## PbGe₇ (No. 156), In atom occupying a Ge lattice site (site 1 of 7), 1 in 28
r2SCAN results
density of states within about 0.4 eV of the Fermi level: 0.098 states/eV per atom

## MoPt, (100) film, about 11 Å thick ({0001} on the underlying hexagonal axes), with Co for the outermost Mo
LDA results
net magnetic moment: 0.36 μB per atom

## PtRh (No. 123), (101) surface plane, 6.8 Å film
r²SCAN+SOC results
remark: doubtful: it includes the strain energy of another functional's geometry
surface energy: 2.01 J/m²

## Co₂CsAs₂ (No. 139)
optB88-vdW results
density of states within about 0.4 eV of the Fermi level: 0.581 states/eV per atom